dicopper oxide [Pn-3m, no. 224], interstitial Au (Au_i) diffusion, cuprite, charge state -1 / r²SCAN (remark: The lowest form's or the saddle's largest moves, in the smaller cell and then in HSE06, add up to over 0.8 Å, so HSE06's value is less sure) / 3D migration barrier 0.69 eV
InAlN2 [Pna21, no. 33], migration of the N vacancy, ion charge: -3, path: the easiest / r2SCAN on a learned potential's paths / migration barrier 1.81 eV
Zn4SeS3 [P-43m, no. 215], migration of the S vacancy, ion charge: -2, path: the easiest / r2SCAN on a learned potential's paths / migration barrier 1.62 eV
silicon dioxide [P3221, no. 154], interstitial N (N_i) diffusion, α-quartz, charge state -3 / r²SCAN (remark: r2SCAN's barrier changed by +0.39 eV from the smaller supercell to the larger, so it may not be converged in the cell's size; In r2SCAN another form that isn't compact lies up to 0.2 eV below the one that the barrier counts from; The lowest form's or the saddle's largest moves, in the smaller cell and then in HSE06, add up to over 0.8 Å, so HSE06's value is less sure) / 3D migration barrier 1.86 eV
scandium(III) oxide [Ia-3, no. 206], interstitial Na (Na_i) diffusion, bixbyite, charge state +1 / r²SCAN / 3D migration barrier 1.57 eV
C, Ge migration by the vacancy mechanism, diamond-cubic, on C's site, paired with a vacancy of C, charge -2 / RPA+ on HSE06's orbitals (remark: HSE06's own value at that k-point differs by 0.53 eV from that with the cell's usual sampling, so the defect's levels disperse or its state differs; this method missed its lab check) / 3D migration barrier 8.44 eV
Ca2MgWO6 [P21/c], O migration by the vacancy mechanism, charge: -2, path: the easiest / r2SCAN on a learned potential's paths / migration barrier 1.36 eV
zinc(II) oxide, vacancy-mediated Ga diffusion on the Zn sublattice, charge state -1 / HSE06 / migration barrier within the (0 0 1) plane 1.55 eV / maximum E_saddle among steps that move the dopant 1.55 eV
SiGe [F-43m], Au migration by the interstitial mechanism, ordered zinc-blende, charge -1 / HSE06 / 3D migration barrier 0.84 eV
yttrium oxide fluoride [R-3m, no. 166], vacancy-mediated Hf diffusion on the Y sublattice, rhombohedral, charge state -2 / HSE06 / migration barrier within the (0 0 1) plane 3.00 eV / maximum E_saddle among steps that move the dopant 2.96 eV
WSe2, Mn migration by the interstitial mechanism, bulk 2H, charge +2, unpaired electrons: 5 / RPA+ on r2SCAN's orbitals (remark: this method missed its lab check) / migration energy within the (0 0 1) plane 0.85 eV
boron monoarsenide [F-43m, no. 216], vacancy-mediated P diffusion on the As sublattice, zinc-blende, charge state -1, unpaired electrons: 2 / HSE06 (remark: In r2SCAN the search met a form with two or more host atoms on other elements' sites, 4.1 eV under the path's top) / 3D migration barrier 6.40 eV / maximum E_saddle among steps that move the dopant 6.40 eV
gallium(III) arsenide, vacancy-mediated Fe diffusion on the Ga sublattice, charge state -3, unpaired electrons: 5 / r²SCAN / 3D migration barrier 1.92 eV / maximum E_saddle among steps that move the dopant 1.08 eV
yttrium(III) oxide [Ia-3, no. 206], interstitial K (K_i) diffusion, bixbyite, charge state +1 / r²SCAN / 3D migration barrier 1.57 eV
titania [I41/amd, no. 141], interstitial He (He_i) diffusion, anatase, charge state 0 / r²SCAN / 3D migration barrier 0.20 eV
gallium(III) nitride, vacancy-mediated Ge diffusion on the Ga sublattice, charge state -2 / r²SCAN / migration barrier within the (0 0 1) plane 2.58 eV / maximum E_saddle among steps that move the dopant 2.58 eV / upper bound on the 3D migration barrier 3.20 eV
HfO2, Ru migration by the interstitial mechanism, polar orthorhombic, charge +1, unpaired electrons: 1 / RPA+ on HSE06's orbitals (remark: this method missed its lab check) / migration energy Em parallel to [0 0 1] 2.57 eV
yttrium trifluoride [Pnma, no. 62], interstitial Be (Be_i) diffusion, orthorhombic, charge state +2 / HSE06 / E_mig along [0 1 0] 0.81 eV
zirconium oxide [P42/nmc, no. 137], interstitial H (H_i) diffusion, tetragonal, charge state -1 / HSE06 / 3D migration barrier 1.07 eV
indium sesquioxide, vacancy-mediated Ge diffusion on the In sublattice, bixbyite, charge state -2 / CCSD(T) embedded in RPA+ (remark: this method missed its lab check) / 3D migration barrier 2.20 eV
molybdenum(IV) sulfide, interstitial Co (Co_i) diffusion, bulk 2H, charge state +1, unpaired electrons: 2 / RPA+ on r2SCAN's orbitals (remark: this method missed its lab check) / migration energy within the (0 0 1) plane 0.46 eV
InP, Ti migration by the interstitial mechanism, zinc-blende, charge +4 / RPA+ on r2SCAN's orbitals / 3D migration barrier 2.18 eV
lithium metatantalate [R3c, no. 161], interstitial Ga (Ga_i) diffusion, rhombohedral, charge state +3 / HSE06 / migration barrier within the (0 0 1) plane 2.49 eV
magnesia, vacancy-mediated In diffusion on the Mg sublattice, charge state -1 / r²SCAN / 3D migration barrier 2.27 eV / maximum E_saddle among steps that move the dopant 2.27 eV